Simulation summary

HSE06 predicts that N occupying the oxygen site in amorphous 4:2:3 In-Ga-Zn oxide (site: O, original coordination: 3 In (2.05, 2.10, 2.11 Å), Fermi level: CBM, reference states: ½N2 and ½O2) (remark: a learned potential made the glass; not checked against measurements, and a related check on crystals missed; a single hole may be bound too weakly; one site in one model) has a defect formation energy E^f[X^q] for q = 0 of 4.48 eV.
transition-state theory on optB88-vdW//r²SCAN+rVV10 predicts that the reaction [CH3S]* + Ru(EtCp)2 → EtCp* + [CH3S]Ru(EtCp) (Ru(EtCp)2 = bis(ethylcyclopentadienyl)ruthenium) at a full inhibitor layer of methanethiol (bound by MeSH → CH3S* + ½ H2; 6.3 per nm²), less one molecule per cell, on bare Ru(0001) (1.57 nm² cell, gas at 10 Pa) (remark: not checked against measurements; no saddle was found; the products lie above the transition state; with estimated vibrations) has a log10 of the net rate per site in s⁻¹ at 150 °C, ignoring competing reactions of -38.5, a log10 of the net rate per site in s⁻¹ at 250 °C, ignoring competing reactions of -30.6 and a log10 of the net rate per site in s⁻¹ at 350 °C, ignoring competing reactions of -25.2.